Simulation summary

Within r²SCAN+rVV10, NaMg2AlS4 [I-4] is found to have a magnetic moment of 0.00 μB per atom. rhombohedral Th$_3$Ga$_2$P$_2$ [R$\bar{3}$m] was studied in DFT-r2SCAN, where its magnetic moment equals 0.00 μB per atom. Within r²SCAN+rVV10, trigonal Sc$_7$Zr$_3$S$_{12}$ [P$\bar{3}$] is found to have a magnetic moment of 0.00 μB per atom. Within DFT-r2SCAN, SrW2O7 [P4/mmm] is found to have a magnetic moment of 0.00 μB per atom. Within r²SCAN+rVV10, triclinic NbVS$_3$ [P$\bar{1}$] is found to have a magnetic moment of 0.00 μB per atom. orthorhombic CaAlO$_2$ [Pbam] was studied in DFT-r2SCAN, where its magnetic moment equals 0.00 μB per atom. Within r²SCAN+rVV10, Y2C3Sb [Cm] is found to have a magnetic moment of 0.00 μB per atom. trigonal Na$_3$Os$_5$Pb$_2$ [P$\bar{3}$] was studied in DFT-r2SCAN, where its magnetic moment equals 0.00 μB per atom.